| formula | symmetry | case | theory | remark | isotropic hyperfine constant a of yttrium-89 [MHz] | anisotropic ⁸⁹Y hyperfine parameter b (A∥ = a + 2b) [MHz] |
|---|---|---|---|---|---|---|
| cubic Y2O3 | Ia-3 | N on O's site next to interstitial H, charge +1, spin 1/2, about C1 symmetry, nucleus: Y with 5 O at 2.19 to 2.29 Å, 1 H at 2.43 Å and 1 N at 2.44 Å, 2.44 Å from the atom with the most spin | PBEsol on HSE06 geometries | this charge is never the stable one; the isotropic part lacks core polarization | -8.72 | -7.30 |